BaRuNiO6 [P312]
functional: SCAN+rVV10
cell volume per atom: 14 Å3/atom

cubic ZnO2
functional: MACE-MPA-0 (machine-learned potential)
cell volume per atom: 10 Å3/atom